crystal & symmetry & system & functional & result & experiment \\
\hline
palladium & - & - & EAM (force field) & shear modulus (Hill average) 49.38 GPa; Young's modulus (Hill average) 136.6 GPa; elastic constant C11 232.8 GPa; elastic constant C12 175.7 GPa; elastic constant C44 71.30 GPa & shear modulus = 43 GPa (polycrystal), Young's modulus = 117 GPa (fcc), C11 = 234.1 GPa, C12 = 176.1 GPa (fcc, 0 K), C44 = 71.37 GPa (single crystal, 293 K, ultrasonic) \\
Hf4C3N & Pm-3m & - & PET-OMAD-S (machine-learned potential) & shear modulus (Hill average) 172.1 GPa; Young's modulus (Hill average) 416.8 GPa; elastic constant C11 540.4 GPa; elastic constant C12 90.41 GPa; elastic constant C44 143.7 GPa; Poisson's ratio (Hill average) 0.211 & - \\
SnSi3 & P-4m2 & on the lattice of GeSi3 & PBE & shear modulus (Hill average) 43.48 GPa; Young's modulus (Hill average) 115.9 GPa; elastic constant C11 183.5 GPa; elastic constant C12 69.64 GPa; elastic constant C13 94.42 GPa; elastic constant C33 155.7 GPa & - \\
Pd$_5$Ni$_3$ & Cmm2 & - & PET-OMat-S (machine-learned potential) & shear modulus (Hill average) 53.26 GPa; Young's modulus (Hill average) 144.9 GPa; Poisson's ratio (Hill average) 0.360; longitudinal speed of sound in a polycrystal 4.782 km/s; transverse speed of sound in a polycrystal 2.233 km/s; elastic Debye temperature 312.4 K & - \\
CrMoRu6 & Pmm2 & - & PET-OMat-S (machine-learned potential) & shear modulus (Hill average) 137.6 GPa; Young's modulus (Hill average) 353.5 GPa; Poisson's ratio (Hill average) 0.284; longitudinal speed of sound in a polycrystal 6.338 km/s; transverse speed of sound in a polycrystal 3.480 km/s; elastic Debye temperature 481.8 K & - \\
Au2AgSn3 & R-3c & - & SevenNet-0 (machine-learned potential) & shear modulus (Hill average) 5.86 GPa; Young's modulus (Hill average) 17.10 GPa; elastic constant C11 72.30 GPa; elastic constant C12 69.37 GPa; elastic constant C13 60.72 GPa; elastic constant C33 92.60 GPa & - \\
actinium nitride & P6$_3$mc & - & PBEsol & shear modulus (Hill average) 16.71 GPa; Young's modulus (Hill average) 46.95 GPa; elastic constant C11 110.9 GPa; elastic constant C12 87.61 GPa; elastic constant C13 71.20 GPa; elastic constant C33 82.30 GPa & - \\
ordered HgS$_{0.6}$Te$_{0.4}$ & R3m & - & Stillinger-Weber (force field) & shear modulus (Hill average) 16.62 GPa; Young's modulus (Hill average) 45.16 GPa; elastic constant C11 71.48 GPa; elastic constant C12 42.10 GPa; elastic constant C13 41.28 GPa; elastic constant C33 87.16 GPa & - \\